Calculated properties

SevenNet-0 (machine-learned potential) predicts that ReFe2Al in F-43m has a bulk modulus B of 200 GPa.

PET-OMat-S (machine-learned potential) gives Ti2Co2Ag in P4/mbm (on the lattice of Hf2Co2Ag) a bulk modulus B of 73 GPa.